Simulation summary

Within LDA, Mg2SnSe4 (magnesium tin selenide) (space group Fd-3m, #227) (+1.6% equibiaxial strain in (001)) is found to have a strain-induced change in total energy of 2.167 meV per atom and a ⟨σ∥⟩ (tension positive) of 0.942 GPa.
InSnSb (space group P63mc) was studied in MACE-MPA-0 (machine-learned potential), where its cell volume per atom equals 30.9 Å³/atom.
TaV2P3 (tantalum vanadium phosphide) (space group Immm, #71) (at 3 gigapascals) was studied in SCAN, where its DOS near EF (about ±0.2 eV) equals 0.789 states/eV per atom.
Within PBEsol, Zr4GaB (zirconium gallium boride) (space group P4/mcc, #124) is found to have a calculated energy gap of 0.00 eV.
Within HSE06, AuAg2Se2 (gold silver selenide) (space group C2/m, #12) (remark: doubtful: it includes the strain energy of another functional's geometry) is found to have a formation energy per atom of -0.03 eV atom⁻¹.
Ni2Cu intermetallic (space group Immm, #71) was studied in HSE06, where its DOS near EF (about ±0.2 eV) equals 0.335 states/eV per atom, its spin polarization P close to the Fermi level equals -27.29 % and its largest local magnetic moment (spin contribution) equals 0.923 μ_B.
Within HSE06, Cd2HgSnTe4 (space group P1) is found to have a cell volume per atom of 34.2 Å³/atom.
Within rev-vdW-DF2, Sn2MgO3 (tin magnesium oxide) (space group P2_1/m, #11) is found to have a calculated energy gap of 1.14 eV.